Calculated properties

Compound, System, Method, Remark, O 1s XPS binding energy shift (initial-state approximation) referenced to the mean of all O sites in the defect-free film [eV], Initial-state O 1s core-level shift (CLS) from the same atom's binding energy in the pristine structure [eV]
"indium zinc oxide (amorphous, 1 In per 5 Zn)", "O atom (bonded to 1 In and 3 Zn; 3.59 Å from the defect) at an O vacancy holding two H (charge +2; as one H on metal and a hydroxyl; the missing O was bonded to 4 Zn; nearest metals Zn at 1.9 Å, Zn at 2.0 Å, Zn at 2.2 Å, Zn at 2.4 Å and Zn at 2.7 Å)", r2SCAN, "not checked against measurements; a learned potential made the glass; without the cell's charged background, about 0.2 eV higher per unit of positive charge; with the core hole its sign may differ", 0.24, 0.11